Computed values

Measurements on bulk In2Ge2O7 (C2/m) find a band gap of 4.43 eV. At the HSE06@PBE level, a (110)-oriented surface of thortveitite-type indium digermanate (15.9 Å thick film) (remark: doubtful: the step to a band edge, which was taken from another method's bands, may not hold here) shows a calculated Eg of 3.17 eV.
According to DFT (r2SCAN), a neutral Ni vacancy defect (v_Ni) in L12 NiPt3 (Pm-3m, #221) (32-atom supercell) has a density of electronic states g(E) within roughly 0.4 eV on either side of the Fermi level of 1.126 states/eV per atom, a spin polarization P close to the Fermi level of -37.33 %, a total spin magnetic moment of the cell of 10.82 μ_B and a largest atomic spin magnetic moment of 1.057 μ_B.
At the PBE+D3(BJ) level, the neutral Ti self-interstitial (Ti_i) in 1T-titanium disulphide (P-3m1, #164) (+1.5% biaxial (0001) strain, 27-atom supercell, Ti-rich conditions) shows an energy of formation of -3.04 eV.
According to PET-OMAD-S (machine-learned potential), TaNb3C4 (Pm-3m) has a bulk elastic modulus of 278 GPa.
At the DFT (r2SCAN) level, the neutral N self-interstitial (N_i) in Al3GaN4 (Pm-3m, #221) (vs. pure elements, 32 atoms/cell) (remark: doubtful: it includes the strain energy of another functional's geometry) shows an energy of formation of 5.32 eV.
At the HSE06@PBE level, SiGeC2O8 (P1, #1) shows a calculated Eg of 6.20 eV.
At the hybrid DFT (HSE06) level, the (110) surface of Mg3ZnO4 (P4/mmm) (6.4 Å film) shows an EA of 2.14 eV.
At the DFT-PBEsol level, a neutral Cu interstitial in KMgP (Cmme) (under -4.5% of biaxial strain in the (110) plane (on the ordered crystal's own axes), 24-atom cell, from the pure elements) shows an energy of formation of 2.69 eV.